Calculated properties

crystal & symmetry & case & theory & median mean free path (MFP) of heat-conducting phonons [nm] & median group velocity of heat-carrying phonons [km s⁻¹] & median phonon scattering time for heat-carrying modes [ps] \\
\hline
SnBeAsP & Cc, #9 & calculated at 600 K & r2SCAN & 180 & 2.7 & 56 \\
B3 AlAs & - & calculated at 300 K & r2SCAN & 410 & 3.2 & 100 \\
Dy2O2S & P-3m1, #164 & calculated at 600 K & r2SCAN & 28 & 2.6 & 10 \\
barium calcium copper oxide (BaCaCuO3) & C2/m, #12 & calculated at 600 K & r2SCAN & 10 & 2.8 & 3.5 \\